formula	symmetry	system	method	remark	result
ScAl7N8	Cm	Gd on Al's site, an ordered alloy, on the 2a site with 4 N neighbours at a mean 1.91 Å	r²SCAN	this charge state isn't settled	d_min(Gd–N), q = +1 2.18 Å; off-center distance of the Gd dopant, charge state +1 0.15 Å
YAl3N4	Cm, No. 8	gadolinium at the aluminum position, atomically ordered alloy, substitution at the 2a Wyckoff site, 4 neighbouring N atoms, average site–N distance 1.96 Å	HSE06	this charge state isn't settled	d_min(Gd–N), q = +1 2.23 Å; off-center distance of the Gd dopant, charge state +1 0.06 Å; d_min(Gd–N), q = 0 2.23 Å; off-center distance of the Gd dopant, charge state 0 0.08 Å